First-principles data

Co<sub>5</sub>Ru<sub>7</sub> [P3m1, No. 156] was studied in r2SCAN+rVV10 (remark: not the ground state), where its density of states within about 0.4 eV of the Fermi level equals 0.966 states/eV per atom, its spin polarisation near the Fermi level equals -16.12 % and its largest spin moment on one atom equals 1.921 μB. Within GGA-PBEsol, the (101) surface of MgIn2Po4 [I-42m] (17.1 Å film) is found to have an ionization potential of 4.8 eV. Mn<sub>2</sub>Ni<sub>4</sub>Zn<sub>3</sub> [C2/m, No. 12] was studied in GGA-PBEsol, where its formation energy equals -0.1 eV/atom. Zinc incorporated on the gallium sublattice (ZnGa) in GaSb<sub>3</sub>Zr<sub>2</sub> [P-4m2, No. 115] (1/4 substitution) was studied in r2SCAN+SOC, where its density of states within about 0.4 eV of the Fermi level equals 0.399 states/eV per atom. The (11-20) surface of AgInTi [P6<sub>3</sub>/mmc, No. 194] (d<sub>slab</sub> = 7.0 Å) was studied in DFT-LDA (remark: doubtful: it includes the strain energy of another functional's geometry), where its surface energy equals 1.5 J/m2. Within r²SCAN, the (110) surface of OZn [I4/m, No. 87] (d<sub>slab</sub> = 11.6 Å) is found to have a surface energy of 0.6 J/m2. Ti substituting for Zr in MgZr2As2 [P4/mbm] (1 in 12) was studied in GGA-PBEsol, where its substitution energy equals 0.5 eV. A neutral Mg interstitial in Mg2Au3Ag4 [C2/m] (36-atom cell) was studied in HSEsol, where its density of states within about 0.4 eV of the Fermi level equals 0.230 states/eV per atom. Gold incorporated on the palladium sublattice (AuPd) (site 2 of 7) in Pd<sub>13</sub>Pt<sub>3</sub> [Amm2, No. 38] (1/26 substitution) was studied in HSE, where its density of states within about 0.4 eV of the Fermi level equals 1.179 states/eV per atom. Germanium incorporated on the aluminum sublattice (GeAl) (next to 10 Al and 2 Ni) in Al<sub>3</sub>Ni [Pmmm, No. 47] (1/24 substitution) was studied in optB88-vdW, where its density of states within about 0.4 eV of the Fermi level equals 0.380 states/eV per atom. The (100) surface of Ag<sub>2</sub>NiO<sub>2</sub>Se<sub>2</sub>Sr<sub>2</sub> [I4/mmm, No. 139] (d<sub>slab</sub> = 4.0 Å) was studied in r²SCAN, where its mean distance to the nearest neighbour equals 2.313 Å, its distance between the film's outermost nuclei equals 8.033 Å and its shortest distance between two atoms equals 1.952 Å. The (010) surface of SnY<sub>2</sub>Zn [P2<sub>1</sub>/m, No. 11] (d<sub>slab</sub> = 4.2 Å) was studied in GGA-PBEsol, where its work function equals 3.2 eV.